According to r2SCAN, BaRh6Bi4 in P-6m2 has a calculated electronic band gap of 0.00 eV.

At the r2SCAN+rVV10 level, Zr<sub>3</sub>N<sub>3</sub>ICl<sub>3</sub> in C2/m shows a cell volume per atom of 22.3 Å^3/atom.

At the r2SCAN+rVV10 level, NaC4Bi2 in P21/m shows a net magnetization of 0.00 μB per atom.

At the r2SCAN level, Mn<sub>3</sub>SnH in Pm-3m (element: H) shows a calculated electronic band gap of the fully H-deintercalated structure of 0.00 eV.

At the PBE level, NaCuMnSe<sub>2</sub> in P2<sub>1</sub>/m shows a maximum local magnetic moment of 3.80 Bohr magnetons, a saturation magnetisation μ_0M_s of 0.00 T and an E(lowest non-FM order) − E(FM) of -303 meV per magnetic atom.

At the r2SCAN level, aluminium phosphide (AlP) in P6cc (spin-unpolarized) shows a formation energy of -0.59 eV/atom. In the lab, AlP (F-43m) shows a formation enthalpy of -166.5 kJ/mol (single crystal, 298 K).

According to r2SCAN, Sc<sub>2</sub>Mn<sub>3</sub>Fe in R-3m has a formation energy of -0.07 eV/atom.

At the PBEsol+DMFT at 600 K with a fixed double counting level, Co<sub>3</sub>Ni<sub>4</sub>Sn in Fmmm (double counting: fixed, kelvin: 600) shows a magnetic-ion character at the poorer band edge in DMFT, set to 0 if gapless or if a wide band determines the gap of 0.0 % and an average long-lived magnetic moment of the Co atoms from DMFT of 1.1 Bohr magnetons.

At the PBE level, cesium trifluorozincate (CsZnF<sub>3</sub>) in R-3m shows a cell volume per atom of 17.5 Å^3/atom.

According to r2SCAN+rVV10, LiScSe<sub>2</sub> in Fd-3m has a formation energy of -1.84 eV/atom.

According to r2SCAN, NiRuAl<sub>2</sub> in Fm-3m has a net magnetization of 0.00 μB per atom.

At the r2SCAN level, FeBe<sub>4</sub>Zn in F-43m shows a net magnetization of 0.00 μB per atom.

According to HSE06, MgZnTe<sub>2</sub> in Pna2<sub>1</sub> has a calculated electronic band gap of 2.84 eV.

At the r2SCAN level, TiFeRuGe in F-43m shows a shear modulus of 129 GPa and an elastic modulus of 328 GPa.

According to G0W0@r2SCAN (with r2SCAN's spin-orbit coupling added), Bi<sub>2</sub>OS<sub>2</sub> in P4/nmm has a calculated minimum direct band gap (G0W0+SOC) of 0.78 eV and a calculated minimum direct gap minus fundamental gap from G0W0 with spin-orbit coupling of 0.00 eV.

At the r2SCAN level, Be3ScO3(BO3) in R3 shows a shear modulus of 91.6 GPa and an elastic modulus of 229 GPa.

According to r2SCAN, Cs<sub>2</sub>CaZr<sub>2</sub>F<sub>12</sub> in R-3m has a net magnetization of 0.00 μB per atom.

According to r2SCAN, ErPt<sub>2</sub>Si<sub>2</sub> in P4/nmm (remark: 4f moments left out) has a net magnetization of 0.00 μB per atom.

According to r2SCAN, Mn<sub>2</sub>Rh<sub>4</sub>AlGe in P4/mmm has a formation energy of -0.75 eV/atom.

At the r2SCAN level, Zr<sub>3</sub>GeO<sub>8</sub> in I-42m shows a shear modulus of 64 GPa and an elastic modulus of 175 GPa.

According to PBE, Rb<sub>4</sub>Mn<sub>3</sub>Cl<sub>12</sub> in Cmmm has a cell volume per atom of 27.9 Å^3/atom.

According to r2SCAN, MnRhBe<sub>2</sub> in Fm-3m has a net magnetization of 0.83 μB per atom.

At the r2SCAN+U level, Rb<sub>3</sub>LiFeMoO<sub>8</sub> in P3m1 shows a formation energy of -1.78 eV/atom.

At the r2SCAN level, CsSi<sub>2</sub>BO<sub>6</sub> in Pm shows a density ρ of 3.49 g cm⁻³, a signed distance to the hull of all other phases (positive above) of 102 meV/atom and a cohesive energy of 6.08 eV/atom.